## Mo₂PtW (P4₂/mmc)
r2SCAN+D3(BJ)-ATM+SOC results
remark: doubtful: it includes the strain energy of another functional's geometry
energy of formation: -0.06 eV per atom

## AsCd₂P₃Si₂ (C2)
DFT-LDA results
energy of formation: -0.18 eV per atom

## Br₃FHRb₅ (Cm)
optPBE-vdW results
energy of formation: -1.82 eV per atom

## Sc2SnAs (R-3m)
LAK results
remark: doubtful: it includes the strain energy of another functional's geometry
energy of formation: -0.89 eV per atom

## Sr7CaP4 (R3m)
rVV10 results
energy of formation: -0.87 eV per atom

## Sr3OS2 (P-3m1)
hybrid DFT (HSE06) results
energy of formation: -2.37 eV per atom

## LiTe₂Y (R3̄m)
hybrid DFT (HSE06) results
remark: doubtful: it includes the strain energy of another functional's geometry
energy of formation: -1.53 eV per atom

## PbSe₃Te₂Zn₄ (Cm)
PET-MAD-S 1.6 (machine-learned potential) results
energy of formation: -0.65 eV per atom

## Al₂Ni₅ (R3̄m)
DFT (PBEsol) results
energy of formation: -0.40 eV per atom

## Cs2RbNa3As2 (R-3m)
r2SCAN+SOC results
energy of formation: -0.44 eV per atom

## BeCd₃SeTe₃ (Cm)
DFT (r2SCAN) results
energy of formation: -0.54 eV per atom

## As₄Ga₅Sb (Cm)
vdW-DF2 results
remark: doubtful: it includes the strain energy of another functional's geometry
energy of formation: -0.20 eV per atom